| Compound | Space group | Case | Functional | Remark | γ<sub>surf</sub> [J/m^2] | expt. |
|---|---|---|---|---|---|---|
| AlGaInAs<sub>3</sub> | P3m1, #156 | (11-20)-oriented surface, film 4.1 angstroms in thickness | GGA-PBE | doubtful: it includes the strain energy of another functional's geometry | 0.44 | - |
| ZnCd<sub>3</sub>S<sub>2</sub>Se<sub>2</sub> | Cm, #8 | (010)-oriented surface, film 4.1 angstroms in thickness | GGA-PBEsol | - | 0.31 | - |
| AlScYN<sub>3</sub> | P3m1, #156 | (11-20)-oriented surface, film 8.0 angstroms in thickness | GGA-PBE | doubtful: it includes the strain energy of another functional's geometry | 2.19 | - |
| copper indium ditelluride (CuInTe<sub>2</sub>) | C2/m, #12 | (010)-oriented surface, film 8.3 angstroms in thickness | GGA-PBE | - | 0.27 | - |
| MnTaSi<sub>4</sub> | C2/m, #12 | (100)-oriented surface, film 15.6 angstroms in thickness | GGA-PBEsol | doubtful: it includes the strain energy of another functional's geometry | 1.81 | - |
| ordered InP<sub>0.2</sub>As<sub>0.8</sub> | I-4m2, #119 | (100)-oriented surface, film 4.3 angstroms in thickness | r²SCAN | - | 0.49 | - |
| LaSO | Cmce | (110) surface, 5.4 Å film | r²SCAN | - | 0.96 | - |
| ordered In<sub>0.5</sub>Al<sub>0.5</sub>Sb | R3m, #160 | (11-20)-oriented surface, film 6.8 angstroms in thickness | PET-MAD-S 1.6 (machine-learned potential) | - | 0.55 | - |
| ZnCuNiTi | P4mm, #99 | (110)-oriented surface, film 6.5 angstroms in thickness | GGA-PBE | - | 1.39 | - |
| MgFeO2 | R-3m | (11-20) surface, 8.9 Å film | MACE-MPA-0 (machine-learned potential) | - | 1.55 | - |
| AlGa2B3N6 | Cm | (010) surface, 4.3 Å film | PET-MAD-S 1.6 (machine-learned potential) | - | 1.40 | - |
| ordered Ba<sub>0.5</sub>Sr<sub>0.5</sub>F<sub>2</sub> | P4/nmm, #129 | (100)-oriented surface, film 6.3 angstroms in thickness | GGA-PBEsol | - | 0.51 | - |
| Al2NP | P3m1 | (11-20) surface, 12.2 Å film | MACE-MPA-0 (machine-learned potential) | - | 0.48 | - |
| AlTaO4 | P2/c | (001) surface, 7.3 Å film | GGA-PBEsol | - | 1.70 | - |
| BSbO<sub>4</sub> | I4<sub>1</sub>/amd, #141 | (110)-oriented surface, film 6.7 angstroms in thickness | MACE-MPA-0 (machine-learned potential) | - | 0.95 | - |
| hcp copper | - | (0001)-oriented surface, film 10.6 angstroms in thickness | revPBE | doubtful: it includes the strain energy of another functional's geometry | 1.07 | Cu (Fm-3m): mean surface energy 1.73 J/m² (at high temperature, zero creep) |
| Ni<sub>3</sub>Te<sub>2</sub> | P2<sub>1</sub>/m, #11 | (010)-oriented surface, film 11.5 angstroms in thickness | WC | doubtful: it includes the strain energy of another functional's geometry | 1.03 | - |
| CsCl-type FeTi | - | (110)-oriented surface, film 8.2 angstroms in thickness | GGA-PBEsol | doubtful | 2.88 | - |
| zinc-blende CuCl | F-43m | (110) surface, 5.8 Å film | PET-MAD-S 1.6+D3(BJ) (machine-learned potential) | doubtful: the cells may differ in a second way, such as a distortion that only some of them made, so their differences needn't come from the stated change | 0.16 | - |
| PtCrTe<sub>2</sub> | P-3m1, #164 | (11-20)-oriented surface, film 6.2 angstroms in thickness | GGA-PBEsol | - | 0.58 | - |
| ZnMnSe<sub>2</sub> | P3m1, #156 | (11-20)-oriented surface, film 6.1 angstroms in thickness | PET-OMat-S (machine-learned potential) | - | 0.33 | - |
| Mg | Fm-3m | (001) surface, 15.8 Å film | GGA-PBE | - | 0.73 | Mg (P63/mmc): mean surface energy 0.79 J/m² |
| Cu<sub>2</sub>LaSi<sub>2</sub> | I4/mmm, #139 | (100)-oriented surface, film 8.3 angstroms in thickness | PET-MAD-S 1.6 (machine-learned potential) | - | 1.44 | - |
| MnP-type platinum monosilicide | - | (010)-oriented surface, film 9.1 angstroms in thickness | GGA-PBEsol | - | 1.85 | - |
| K2NiF4-type rubidium tetrachlorocadmate | - | (100)-oriented surface, film 7.8 angstroms in thickness | MACE-MPA-0 (machine-learned potential) | - | 0.19 | - |
| MgLiAs | P4/nmm, #129 | (100)-oriented surface, film 5.9 angstroms in thickness | rev-vdW-DF2 | doubtful: it includes the strain energy of another functional's geometry | 1.05 | - |
| AlGa<sub>3</sub>P<sub>3</sub>As | R3m, #160 | (11-20)-oriented surface, film 3.9 angstroms in thickness | SCAN | doubtful: it includes the strain energy of another functional's geometry | 0.71 | - |
| WLi<sub>4</sub>O<sub>4</sub> | I4/m, #87 | (101)-oriented surface, film 11.6 angstroms in thickness | GGA-PBE | doubtful: it includes the strain energy of another functional's geometry | 0.15 | - |
| Sn<sub>2</sub>CuAu | P-3m1, #164 | (11-20)-oriented surface, film 4.3 angstroms in thickness | GGA-PBEsol | doubtful: it includes the strain energy of another functional's geometry | 0.80 | - |
| D03-ordered triiron aluminide | - | (110)-oriented surface, film 8.1 angstroms in thickness | WC | doubtful: it includes the strain energy of another functional's geometry | 2.45 | - |
| LaFe2AsN | Cmcm | (100) surface, 7.7 Å film | PET-OMat-S (machine-learned potential) | - | 1.43 | - |
| AlGaAu | P4mm, #99 | (110)-oriented surface, film 6.5 angstroms in thickness | GGA-PBEsol | - | 0.86 | - |